{"compound": "Na4P2Se6", "space_group": "Cmce", "method": "r²SCAN+rVV10", "electron effective mass along a [m_e]": 0.41, "effective mass of electrons along the crystallographic b axis [m_e]": 0.46, "m_e* along c [m_e]": 0.48}
{"compound": "SrLaMnTiO6", "space_group": "P1", "method": "r²SCAN+U", "mean-field critical temperature [K]": 49, "Curie–Weiss θ [K]": 10, "energy width of the spin-wave spectrum [meV]": 11, "fastest spin-wave speed [km/s]": 4.0, "lowest magnon velocity [km/s]": 0.27}
{"compound": "Sr2Pd6Si", "space_group": "R-3m", "method": "r2SCAN meta-GGA", "shear elastic modulus [GPa]": 31.0, "elastic modulus (E) [GPa]": 84.8, "Poisson's ratio": 0.37, "density [g/cm³]": 8.37, "bulk modulus under hydrostatic loading [GPa]": 107, "A^U": 0.35}
{"compound": "BaCa2MoN4", "space_group": "Pbca", "method": "r2SCAN meta-GGA", "electron density-of-states effective mass [m_e]": 3.3, "effective density of states in the conduction band at 300 K [cm^-3]": 1.5e+20, "gap to the next-higher conduction band [eV]": 0.00, "hole effective mass m_p* [m_e]": 6.6, "density of states effective mass of holes [m_e]": 11, "effective density of states for holes at T = 300 K [cm^-3]": 9.4e+20}
{"compound": "SrS2", "space_group": "C2/c", "method": "r²SCAN+rVV10", "average Bader volume of Sr [Å^3]": 18.6, "average Bader volume of S [Å^3]": 28.5}
{"compound": "TaV(PO4)3", "space_group": "R3c", "method": "r²SCAN+U", "CBM effective mass [m_e]": 4.50}
{"compound": "Pt7Ag3", "space_group": "Amm2", "method": "r2SCAN meta-GGA", "real dielectric function ε_1(633 nm)": -17, "dielectric loss factor ε″ at 633 nm wavelength": 23}
{"compound": "CsSbH2Cl8", "space_group": "P-1", "method": "r²SCAN+rVV10", "electron density-of-states effective mass [m_e]": 2.4, "effective density of states in the conduction band at 300 K [cm^-3]": 9.2e+19, "gap to the next-higher conduction band [eV]": 3.79, "hole effective mass m_p* [m_e]": 6.2, "density of states effective mass of holes [m_e]": 7.5, "effective density of states for holes at T = 300 K [cm^-3]": 5.2e+20}
{"compound": "C13H10O3", "space_group": "P-1", "method": "r²SCAN+SOC", "valence-band spin splitting [meV]": 0.00, "spin-splitting parameter α of the valence band [eV Å]": 0.00, "spin-splitting energy ΔE (CB) [meV]": 0.00, "k-linear conduction-band spin-splitting coefficient [eV Å]": 0.00}
{"compound": "Pd6Si", "space_group": "Cmcm", "method": "r2SCAN meta-GGA", "electronic density of states at the Fermi level N(E_F) [per eV per atom]": 0.45}
{"compound": "CoTiSe4", "space_group": "P2/m", "method": "r²SCAN+rVV10", "electronic density of states at the Fermi level N(E_F) [per eV per atom]": 0.46}
{"compound": "Na3LiWO5", "space_group": "P-1", "method": "r²SCAN shifted to the HSE06 gap", "E_onset (direct absorption, α = 1/μm) [eV]": 5.12, "calculated onset–gap separation (E_onset − E_gap) [eV]": 0.07, "E_onset (direct absorption, α = 10/μm) [eV]": 5.43, "α at 589 nm (direct transitions only) [per μm]": 0.00, "η_max of an ideal 0.5 μm thick solar cell (direct transitions only) [%]": 0.0}
{"compound": "LaYRh2In4", "space_group": "Amm2", "method": "r2SCAN meta-GGA", "ħω_p [eV]": 3.66, "RMS Fermi velocity [×10⁵ m/s]": 5.13, "ρ_0 × λ [×10⁻¹⁶ Ω m²]": 19.6, "minimum plasma frequency [eV]": 3.48, "ω_p,max [eV]": 3.88, "product of resistivity and electron mean free path along the most favourable axis [×10⁻¹⁶ Ω m²]": 18.1}
{"compound": "Sr3Pd4In4", "space_group": "I-43m", "method": "r2SCAN meta-GGA", "main component V_zz of the EFG tensor at Sr [×10²¹ V/m²]": -10.9, "strontium electric field gradient (EFG) asymmetry parameter": 0.00, "Sr NQCC (absolute value) [MHz]": 80.3, "highest pure quadrupole resonance frequency of strontium [MHz]": 13.4, "main component V_zz of the EFG tensor at Pd [×10²¹ V/m²]": -2.15, "palladium electric field gradient (EFG) asymmetry parameter": 0.00}
{"compound": "Fe3Co4Rh", "space_group": "P4/mmm", "method": "r2SCAN meta-GGA", "mean atomic volume [Å³/atom]": 11.8}
{"compound": "CaCN2", "space_group": "R-3m", "method": "r2SCAN meta-GGA", "main component V_zz of the EFG tensor at N [×10²¹ V/m²]": 1.49, "nitrogen electric field gradient (EFG) asymmetry parameter": 0.00, "N NQCC (absolute value) [MHz]": 0.736, "highest pure quadrupole resonance frequency of nitrogen [MHz]": 0.552}
{"compound": "TlMo2O2Cl7", "space_group": "P-1", "method": "r²SCAN+U+rVV10", "largest magnetic moment from the spin density integrated over an atomic sphere [μ_B]": 0.40}
{"compound": "NiAu2GeO4", "space_group": "P2/m", "method": "HSE06 hybrid DFT", "highest Ni on-site moment magnitude within atom-centered spheres [μ_B]": 1.70}
{"compound": "Co2S3", "space_group": "Pbcn", "method": "r2SCAN meta-GGA", "calculated E_g^dir [eV]": 0.07}
{"compound": "SrCa2GeO", "space_group": "P4/mmm", "method": "HSE06 hybrid DFT", "calculated bandgap energy [eV]": 0.16}
{"compound": "Y3Pt2Sn4", "space_group": "C2/m", "method": "r2SCAN meta-GGA", "average Bader volume of Y [Å^3]": 16.8, "average Bader volume of Pt [Å^3]": 29.3, "average Bader volume of Sn [Å^3]": 27.9}
{"compound": "Sr2PtBiN", "space_group": "P4/mmm", "method": "r²SCAN+rVV10", "Bi NQCC (absolute value) [MHz]": 743, "highest pure quadrupole resonance frequency of bismuth [MHz]": 124, "main component V_zz of the EFG tensor at N [×10²¹ V/m²]": -2.55, "nitrogen electric field gradient (EFG) asymmetry parameter": 0.00, "N NQCC (absolute value) [MHz]": 1.26, "highest pure quadrupole resonance frequency of nitrogen [MHz]": 0.947}
{"compound": "Y3Zn2In2", "space_group": "C2/m", "method": "r2SCAN meta-GGA", "mean atomic volume [Å³/atom]": 24.7}
{"compound": "ScNi2Si", "space_group": "P63/mmc", "method": "r2SCAN meta-GGA", "ħω_p [eV]": 4.60, "RMS Fermi velocity [×10⁵ m/s]": 4.65, "ρ_0 × λ [×10⁻¹⁶ Ω m²]": 11.9, "minimum plasma frequency [eV]": 2.95, "ω_p,max [eV]": 5.23, "product of resistivity and electron mean free path along the most favourable axis [×10⁻¹⁶ Ω m²]": 9.71}
{"compound": "CaRh6Sn3Si", "space_group": "P-6m2", "method": "r2SCAN meta-GGA", "unscreened Drude plasma frequency ħω_p [eV]": 3.22, "smallest principal value of unscreened ħω_p [eV]": 3.00, "lowest volume plasmon energy E_p [eV]": 15.94, "plasmonic quality factor −ε_1/ε_2 at 633 nm": 0.04, "solar absorptivity of the opaque material [%]": 43, "VLT (10 nm film) [%]": 25}
{"compound": "Nb5RhIr4", "space_group": "P4/mmm", "method": "r2SCAN meta-GGA", "first-neighbor distance r(Nb–Ir) [Å]": 2.79, "first-neighbor distance r(Nb–Rh) [Å]": 2.79}
{"compound": "La2Cu3Ga5", "space_group": "P-4m2", "method": "r2SCAN meta-GGA", "width of the hyperbolic frequency range [eV]": 0.00, "average interband ε₂ between 800 and 2500 nm": 40}
{"compound": "ScCo2GeC", "space_group": "Cmcm", "method": "r2SCAN meta-GGA", "mean atomic volume [Å³/atom]": 12.5}
{"compound": "Ba12CaAg6", "space_group": "Im-3", "method": "r2SCAN meta-GGA", "number of interstitial electrons per formula unit": 0.53}
{"compound": "PuBO3", "space_group": "P21/m", "method": "r²SCAN+U", "average Bader volume of Pu [Å^3]": 17.8, "average Bader volume of B [Å^3]": 1.6, "average Bader volume of O [Å^3]": 13.9}
{"compound": "Ba2Pd6AuGe", "space_group": "C2/m", "method": "r2SCAN meta-GGA", "spectral reflectance R(λ) at 450 nm [%]": 52, "spectral reflectance R(λ) at 550 nm [%]": 52, "spectral reflectance R(λ) at 633 nm [%]": 52, "spectral reflectance R(λ) at 650 nm [%]": 52}
{"compound": "Ba5PuN4F2", "space_group": "Amm2", "method": "HSE06 hybrid DFT", "calculated bandgap energy [eV]": 1.75}